Simulation summary

At the r²SCAN+rVV10 level, SnTa3KSb4 in #191 shows a volume of 28.7 Å³ per atom.

According to r²SCAN, CuLiK2F4 in #123 has a volume of 16.4 Å³ per atom.

At the vdW-DF3-opt2 level, Ga2MgTe4 in #166 shows a volume of 31.0 Å³ per atom.

According to r²SCAN, TbTh2Al6 in P6/mmm has a volume of 23.1 Å³ per atom.